Calculated properties

At the rSCAN level, pyrite-type SiP2 (Pa-3) shows a density of states within about 0.4 eV of the Fermi level of 0.101 states/eV per atom.
According to DFT (PBE), ordered HgSe0.5Te0.5 (P3m1) (remark: doubtful) has a formation energy of -0.20 eV/atom.
According to GFN1-xTB (tight binding), a nanosheet of MoSSe has a hole mass (harmonic mean over directions) of 1.447 m_e.
At the r2SCAN+rVV10 level, CdZnSSe (Pmm2) shows a volume of 23.7 Å³/atom.